formula & symmetry & system & method & remark & result \\
\hline
wurtzite GaN & P63mc, no. 186 & Li on the Ga site & HSE06 & - & net spin moment at charge 0 2 Bohr magnetons; net spin moment at charge -1 1 Bohr magnetons; net spin moment at charge -2 0 Bohr magnetons \\
alpha-quartz GeO2 & - & interstitial H atom adjacent to Y on the Ge site & HSE06 & - & net spin moment at charge +1 1 Bohr magnetons; net spin moment at charge 0 0 Bohr magnetons \\
CuAu-I ordered In0.5Ga0.5As & - & missing In atom adjacent to Zn on the Ga site, chemically ordered alloy & HSE06 & Zn_Ga–v_In(0) can rearrange into a lower defect; the host may rearrange around Zn_Ga–v_In(0) & net spin moment at charge 0 0 Bohr magnetons \\
alpha-Al2O3 & R-3c & Hf on Al's site next to interstitial H & HSE06 & - & net spin moment at charge +2 0 Bohr magnetons; net spin moment at charge 0 0 Bohr magnetons; net spin moment at charge -1 1 Bohr magnetons; net spin moment at charge -2 0 Bohr magnetons \\
tungstenite (WS2) & P63/mmc, no. 194 & O on the S site adjacent to Cl on the S site & HSE06 & - & net spin moment at charge +1 0 Bohr magnetons; net spin moment at charge 0 1 Bohr magnetons \\
cubic diamond (C) & - & substitutional O adjacent to substitutional As & HSE06 & As_C–O_C(0) has rearranged away from the named sites & net spin moment at charge 0 1 Bohr magnetons \\
beta-Ga2O3 & C2/m & N on O's site next to Zr on Ga's site & HSE06 & - & net spin moment at charge +2 0 Bohr magnetons; net spin moment at charge +1 1 Bohr magnetons; net spin moment at charge 0 0 Bohr magnetons \\
rock-salt MgO & - & Sc on the Mg site adjacent to F on the O site & HSE06 & - & net spin moment at charge +2 0 Bohr magnetons; net spin moment at charge +1 1 Bohr magnetons \\